Au2Ca8Sn (space group C2/m, monoclinic) / r2SCAN meta-GGA / Ca-3d N(EF) per eV per Ca atom: 0.43 / Au-5d N(EF) per eV per Au atom: 0.026 / Sn-5s N(EF) per eV per Sn atom: 0.008 / Sn-5p N(EF) per eV per Sn atom: 0.28
Ga3Ge4La2Pd (space group P-4m2, tetragonal) / r2SCAN meta-GGA / La-5d N(EF) per eV per La atom: 0.29 / La-4f N(EF) per eV per La atom: 0.12 / Pd-4d N(EF) per eV per Pd atom: 0.15 / Ga-4s N(EF) per eV per Ga atom: 0.065 / Ga-4p N(EF) per eV per Ga atom: 0.14 / Ge-4s N(EF) per eV per Ge atom: 0.045
Au4GaMg2 (space group C2/m, monoclinic) / r2SCAN meta-GGA / Au-5d N(EF) per eV per Au atom: 0.068 / Ga-4s N(EF) per eV per Ga atom: 0.10 / Ga-4p N(EF) per eV per Ga atom: 0.50
BaAuAl2Sn (space group I4mm) / r2SCAN meta-GGA / Ba-5d N(EF) per eV per Ba atom: 0.37 / Au-5d N(EF) per eV per Au atom: 0.066 / Al-3p N(EF) per eV per Al atom: 0.30 / Sn-5s N(EF) per eV per Sn atom: 0.015 / Sn-5p N(EF) per eV per Sn atom: 0.28
NSr4Te2 (space group I4/mmm, tetragonal) / r2SCAN+rVV10 / Sr-4d N(EF) per eV per Sr atom: 0.55 / N-2p N(EF) per eV per N atom: 0.055 / Te-5s N(EF) per eV per Te atom: 0.031 / Te-5p N(EF) per eV per Te atom: 0.048
Ga5SiSr5 (space group P-6m2, hexagonal) / r2SCAN meta-GGA / Sr-4d N(EF) per eV per Sr atom: 0.29 / Ga-4s N(EF) per eV per Ga atom: 0.023 / Ga-4p N(EF) per eV per Ga atom: 0.32 / Si-3p N(EF) per eV per Si atom: 0.39
La2Cu2Sn3 (space group Cmcm) / r2SCAN meta-GGA / La-5d N(EF) per eV per La atom: 0.36 / La-4f N(EF) per eV per La atom: 0.078 / Cu-3d N(EF) per eV per Cu atom: 0.055 / Sn-5s N(EF) per eV per Sn atom: 0.016 / Sn-5p N(EF) per eV per Sn atom: 0.17
AsS3Te4Y8 (space group R-3m, rhombohedral) / r2SCAN+rVV10 / Y-4d N(EF) per eV per Y atom: 0.46 / As-4s N(EF) per eV per As atom: 0.004 / As-4p N(EF) per eV per As atom: 0.046 / Te-5s N(EF) per eV per Te atom: 0.004 / Te-5p N(EF) per eV per Te atom: 0.057 / S-3p N(EF) per eV per S atom: 0.032